With HSE06, we obtain for interstitial carbon near the 4H-SiC(0001)/Al$_2$O$_3$ interface (1.7 Å into the amorphous Al2O3 from interface 2, the C face, (000-1), of 4H-SiC against Al2O3, bonded to 1 Al + 2 O at charge 0, bonded to 2 Al + 1 O at charge -4) (remark: one site in one model; its rebonding leaves an atom further out short of a bond; involves a charge that breaks a bond of the interface's own; the defect moves or rebonds away from this site; this method missed its lab check) an isotropic C$\bar{1}$3 hyperfine coupling of the atom with the most spin at charge state -1 of 88.4 MHz. Calculations on C on Si's site with added H near the interface of nitrided SiO2 on 4H-SiC(11-20) (0.9 Å into the 4H-SiC from interface 1) with HSE06 (remark: one site in one model; the passivant doesn't stay bonded at the defect; this method missed its lab check) yield an isotropic C$\bar{1}$3 hyperfine coupling of the atom with the most spin at charge state 0 of 262.2 MHz. Calculations on interstitial C near the interface of amorphous Al2O3 on amorphous InGaZn4O7 (3.5 Å into the amorphous InGaZn4O7 from interface 2, bonded to 3 O at charge +4, bonded to 1 In + 2 O at charge +2) with HSE06 (remark: one site in one model; this method missed its lab check) yield an isotropic C$\bar{1}$3 hyperfine coupling of the atom with the most spin at charge state +3 of 252.4 MHz.